DFT results

compound; space group; method; theoretical band gap [eV]
Fe4V5W; P4/mmm; TM; 0.0